Simulation summary

formula  symmetry  system  method  remark  result
gas-phase dissociative electron attachment e⁻ + Se(NH2)(OtBu) → Se(OtBu)⁻ + NH2  -  -  CCSD(T)//ωB97X-D3(BJ)  not checked against measurements  E<sub>th</sub> (thermochemical, 0 K) 0.73 eV
W grain-boundary diffusion in the (11-23)[1-100] symmetric tilt GB of HCP Ru  -  -  GGA-PBEsol  the same calculation in r2SCAN missed its lab check; may depend on the cell's width  minimum activation energy over directions, referenced to bulk diffusion -2.61 eV; lowest grain-boundary diffusion activation energy relative to bulk, including the segregation energy -2.98 eV
gas-phase dissociative electron attachment e⁻ + Co(EtCp)(OH) → Co(OH) + EtCp⁻  -  -  ωB97M-V//ωB97X-D3(BJ)  not checked against measurements; spin-contaminated  E<sub>th</sub> (thermochemical, 0 K) 1.76 eV
tetragonal BaTiO<sub>3</sub>  -  La on the Ti site (La<sub>Ti</sub>), with the pure elements as reservoirs  HSE  the perfect host is probably unstable at 0 K; a hybrid suits this metal reservoir poorly; not checked against measurements  formation energy E<sub>f</sub> of the defect with charge +1 for a Fermi level at the top of the valence band 2.96 eV
adsorbed cyclo[CH<sub>2</sub>CH<sub>2</sub>CHCHCH] on Al-terminated ZrAl<sub>3</sub>(110) in the D0₂₃ structure  -  -  rev-vdW-DF2  -  adsorbate net charge from Bader charge analysis -0.84 e; ΔWF on adsorption, 1.47 nm² per adsorbate -0.32 eV; highest-frequency harmonic mode of the adsorbate 3072 1/cm
amorphous In-Ga-Zn-O (In:Ga:Zn = 1:3:2)  -  O atom (bonded to 2 Ga and 1 Zn; 2.04 Å from the defect) at interstitial H (charge +1; as a hydroxyl; nearest metals Ga at 2.3 Å, Ga at 2.4 Å, Zn at 2.5 Å, Zn at 2.9 Å and Ga at 3.1 Å)  LAK on r2SCAN geometries  such values missed their lab check; a learned potential made the glass; includes a lasting rearrangement of the glass  nuclear quadrupole coupling constant C_Q of ¹⁷O 4.38 MHz
SiO<sub>2</sub>(101) (α-cristobalite, 4.9 single silanols/nm²)  -  reaction O-AlMeCl* + H → O-AlCl* + CH4 (ligand's removal by a hydrogen atom; following O-H* + AlMe2Cl → O-AlMeCl* + CH4; the grafted Al is bonded to one O and one OH of the surface), 1.63 nm² cell  transition-state theory on HSE06-D3(BJ)//r2SCAN+rVV10  not checked against measurements  log10(r/s⁻¹) per free site from the gas at 1 Torr and 100 °C -8.3; log10(r/s⁻¹) per free site from the gas at 1 Torr and 200 °C -5.4; log10(r/s⁻¹) per free site from the gas at 1 Torr and 300 °C -3.5; log10(r/s⁻¹) per free site from the gas at 1 Torr and 400 °C -2.2
gaseous CrO3  -  name: chromium trioxide  binary-encounter-Bethe (BEB) theory on G0W0 levels//ωB97X-D3(BJ)  not checked against measurements  total cross section for ionization by electron impact at 12 eV 0.00247 Å²; total cross section for ionization by electron impact at 15 eV 0.504 Å²; total cross section for ionization by electron impact at 20 eV 2.05 Å²; total cross section for ionization by electron impact at 30 eV 4.32 Å²; total cross section for ionization by electron impact at 50 eV 6.65 Å²; total cross section for ionization by electron impact at 70 eV 7.51 Å²
HfO<sub>2</sub>  Pca2<sub>1</sub>, No. 29  Ti on the Hf site paired with Si on the Hf site (Ti<sub>Hf</sub>–Si<sub>Hf</sub>), charge -3, spin 3/2, about C1 symmetry, nucleus: O with 1 Si at 1.70 Å and 2 Hf at 2.09 to 2.23 Å, 3.18 Å from the atom with the most spin  r2SCAN on HSE06 geometries  a state with opposed spins is lower; the ground state is unsure; the electron may be partly the host's own  spin density integrated over the atom's Voronoi cell 0.043 electrons
β-Si3N4(0001) with 6.0 NH2 and 6.0 NH per nm²  -  band of the symmetric N-H stretch of weakly hydrogen-bonded NH2 bonded to Si (one mode per cell) at the reacting site after the step N-H* + Hf(NEtMe)4 → N-Hf(NEtMe)3* + HNEtMe, 1.5 nm² cell  rev-vdW-DF2  such values missed their lab check in r2SCAN+rVV10; the product may have lower forms  harmonic normal-mode frequency 3394 1/cm
hydrogen-covered silicon (111)  -  band of the Ge-H stretch of GeH bonded to three Si (2 modes per cell) at the reacting site before the step H* + H* → H2(g) (at two neighbouring top atoms (Ge-H and Ge-H)), 1.2 nm² cell  GGA-PBEsol  -  d<sub>avg</sub> of the bonds involved in the stretching mode 1.548 Å
α-Al2O3  R-3c  Ga on Al's site next to interstitial H, net spin 0 μB at charge +1 and 1 μB at charge 0, in a metastable form at charge 0  r²SCAN  one charge is never the lowest (negative U)  ΔQ (+1/0) 2.35 amu^½ Å; maximum atomic displacement between charge states +1 and 0 0.52 Å
layered hexagonal (held flat) AlN with Mg on 12.5% of the cation sites and Hf on 12.5% of the cation sites, with the dopants filling adjacent basal planes in turn  -  stress-free, Al36Mg6Hf6N48 cell  r2SCAN+rVV10  -  cell volume normalised by the number of cation sites 21.12 Å3; c/a ratio 1.229
amorphous gallium-zinc oxide (2:1 Ga:Zn)  -  O atom (bonded to 3 Ga and 1 Zn; 2.70 Å from the defect) at an O vacancy (charge 0; the missing O was bonded to 3 Ga; nearest metals Ga at 1.5 Å, Ga at 1.9 Å, Ga at 2.2 Å, Ga at 3.1 Å and Zn at 3.4 Å)  HSE06 on r2SCAN geometries  such values missed their lab check; a learned potential made the glass; includes a lasting rearrangement of the glass  nuclear quadrupole coupling constant C_Q of ¹⁷O 2.45 MHz
amorphous indium-gallium oxide (2:1 In:Ga)  -  Ga atom (bonded to 6 O; 3.48 Å from the defect) at an O vacancy holding one H (charge -1; as H on metal; the missing O was bonded to 2 In and 1 Ga; nearest metals Ga at 1.9 Å, In at 2.1 Å, In at 2.3 Å, In at 3.2 Å and Ga at 3.3 Å)  HSE06 on r2SCAN geometries  such values missed their lab check; a learned potential made the glass; metals trap two of the electrons, and in HSE06 such forms are almost never as stable as charge +1  NQCC C_Q for Ga-71 27.4 MHz
zinc-blende GaP  F-43m  Si on Ga's site next to interstitial H, charge +1, spin 1/2, about C3v symmetry, nucleus: P with 1 Si at 2.24 Å and 3 Ga at 2.38 to 2.41 Å, 4.31 Å from the atom with the most spin, mean of 3 alike  PBEsol on HSE06 geometries  this charge is never the stable one; the isotropic part lacks core polarization; in a test radical the isotropic part was over 25% off the all-electron value  A<sub>iso</sub>(³¹P) 5.55 MHz; dipolar ³¹P hyperfine coupling T (A∥ = A<sub>iso</sub> + 2T) 7.61 MHz
a Ga vacancy near the interface of pseudomorphic Al0.5Ga0.5N on GaN(0001)  -  1.6 Å into the GaN from interface 2, the N face, (000-1), of GaN against Al0.5Ga0.5N, at a site bonded to 4 N, Fermi level at the VBM of GaN, against α-Ga  r²SCAN  one site in one model; not checked against measurements  E<sub>f</sub> (q = 0) 7.50 eV; E<sub>f</sub> (q = -1) 8.40 eV; E<sub>f</sub> (q = -2) 9.69 eV; E<sub>f</sub> (q = -3) 11.44 eV
gaseous Nb(vinyl)F4  -  name: tetrafluoro(vinyl)niobium  G0W0@ωB97X-D3(BJ)//ωB97X-D3(BJ)  not checked against measurements  E<sub>B</sub> of occupied level 13 (numbered from the HOMO, degenerate levels grouped) 19.6 eV; E<sub>B</sub> of occupied level 14 (numbered from the HOMO, degenerate levels grouped) 24.9 eV; E<sub>B</sub> of occupied level 15 (numbered from the HOMO, degenerate levels grouped) 35.7 eV; E<sub>B</sub> of occupied level 16 (numbered from the HOMO, degenerate levels grouped) 36.6 eV
wurtzite GaN  P63mc  Cd on Ga's site next to In on Ga's site, charge +1, spin 1, about C1 symmetry, nucleus: In with 4 N at 2.10 to 2.12 Å, part of the defect, 5.15 Å from the atom with the most spin  HSE  the isotropic part lacks core polarization  isotropic hyperfine coupling constant a<sub>iso</sub> for ¹¹⁵In -80.9 MHz; ¹¹⁵In anisotropic HF coupling A<sub>aniso</sub> (A∥ = A<sub>iso</sub> + 2A_aniso) 2.44 MHz
elementary step CHCHCCH* + * → C<sub>2</sub>H<sub>2</sub>* + CHC* on Ir(100)  -  -  RPBE//rev-vdW-DF2  -  activation barrier relative to the adsorbed reactant 1.21 eV
bare TiO<sub>2</sub> anatase (101) surface  -  F atom (bonded to C; one of 2 alike) of intact adsorbed CHF3, coverage 0.86 per nm²  HSE06 ΔSCF on r2SCAN+rVV10 geometries  its lab check passed, but had no case like this  BE(F 1s) relative to E<sub>vac</sub> of the surface prior to adsorption (single-line experimental calibration) 693.74 eV
Si<sub>0.5</sub>Ge<sub>0.5</sub>(100)-(2×1):Cl with one Cl per dimer atom  -  surface Si atom (bonded to 3 Ge, and to O of the adsorbate; 3.2 Å below the adsorbate-free surface's top heavy atom) beside reacted O2 (split into 2 × O (on Si)), coverage 0.82 per nm²  HSE06 ΔSCF on r2SCAN+rVV10 geometries  one random arrangement of the alloy; other products may be lower  BE(Si 2p3/2) relative to E<sub>vac</sub> of the surface prior to adsorption (single-line experimental calibration) 106.11 eV; ΔE<sub>B</sub>(Si 2p3/2) relative to the substrate line 0.68 eV
regular Ge-Ge bond near the Ge(001)/GeO<sub>2</sub> interface (nitrided GeO<sub>2</sub>)  -  1.1 Å into the Ge from interface 2, at a site bonded to 3 Ge + 1 N  HSE  one site in one model; a metastable level; its rebonding leaves an atom further out short of a bond; this method missed its lab check; includes rebonding  ΔQ (+2/+1) 8.0 amu^½ Å
gas-phase H<sub>2</sub>S activation by W(CO)<sub>5</sub> through oxidative addition to yield WH(SH)(CO)<sub>5</sub>  -  -  CCSD(T)//ωB97X-D3(BJ)  the same calculation in ωB97M-V missed its lab check on activation energies; its basis overbinds saddles with such heavy atoms, so the barrier is probably too low  activation enthalpy at 298 K relative to the separated reactants on the singlet surface -31.3 kJ mol⁻¹